Simulation summary

We ran TASK on r²SCAN geometries on SnO2 (P42/mnm) with Sb on 2.08% of the Sn sites (5.7×10²⁰ cm⁻³) (periodic array of neutral dopants, at the undoped r2SCAN lattice, no spin-orbit coupling) (remark: not checked against measurements) and found that its ε_F − ε_c for the undoped host with a jellium background at matched electron concentration is 0.829 eV.